When the Σ25 (430)[001] symmetric tilt grain boundary in rock-salt MgO is calculated with r²SCAN (remark: may depend on the cell's size), the minimum Mg-Mg distance is 2.69 Å, the min. Mg–O distance, d_min is 1.93 Å and the minimum O-O distance is 2.71 Å.